Compound  Symmetry  System  Theory  Remark  Highest zone-center phonon frequency [cm⁻¹]
IrZr5  Cmmm  in the Nb5Ir lattice  r2SCAN meta-GGA  without LO-TO splitting  237